DFT results

| formula | symmetry | system | method | result |
|---|---|---|---|---|
| BiSbSSe2 | Pm | - | r2SCAN+D3(BJ)+SOC | energy of formation -0.30 eV per atom |
| HfZr2O | C2 | - | MACE-MPA-0 (machine-learned potential) | bulk modulus 156 GPa |
| Ta2AlC MAX phase | P63/mmc | neutral B interstitial (B_i), 32-site supercell | DFT (LDA) | density of states within about 0.4 eV of the Fermi level 0.361 states/eV per atom |
| Ti5Ge2Si | Fmmm | neutral Ge-on-Ti antisite (14-fold site), 32-atom cell | DFT-PBEsol | density of states within about 0.4 eV of the Fermi level 0.917 states/eV per atom |
| AuIn2 | Fm-3m | Sr substituting for In, 1 in 16 | r2SCAN+SOC | density of states within about 0.4 eV of the Fermi level 0.330 states/eV per atom |
| LaLu2AlO6 | Pmn21 | - | HISS | calculated band gap 6.11 eV |
| CrBr2 | P42/mnm | (001) surface, slab thickness = 3.7 Å | HISS | largest spin moment on one atom 3.727 μB |
| Hf4SbAs2P | P-6m2 | (11-20) surface, slab thickness = 5.6 Å | DFT-PBEsol | density of states within about 0.2 eV of the Fermi level 0.459 states/eV per atom |
| MnSeTe | P3m1 | - | rVV10 | volume 24.0 Å³ per atom |
| beta-ZrSi | Cmcm | Pb dopant on a Si site (Pb_Si), 1 out of 12 | r2SCAN+SOC | density of states within about 0.4 eV of the Fermi level 0.341 states/eV per atom |
| CsMo3Te3 | - | (10-10) film, about 9 Å thick, with K for the outermost Cs | DFT-PBEsol | mean distance to the nearest neighbour 2.817 Å; height between the outermost atoms 6.058 Å; distance from a replaced site to the nearest atom of the rest of the film 3.436 Å |
| Mg3Y3Pt2Al | P-62m | - | r2SCAN+SOC | energy of formation -0.74 eV per atom |
| Hf3Zr3MnSn2 | P-62m | - | DFT (LDA) | density of states within about 0.4 eV of the Fermi level 1.028 states/eV per atom |
| pseudobrookite-type Sc2TiO5 | - | (001) surface, slab thickness = 5.0 Å | HSE03 | electron affinity 1.43 eV |
| Ta2Co3Si | P63/mmc | (10-10) surface, slab thickness = 12.5 Å | DFT (r2SCAN) | surface energy 3.26 J/m² |
| MnCoCdSi | P4mm | (110) surface, slab thickness = 5.8 Å | r2SCAN+rVV10 | work function 4.57 eV |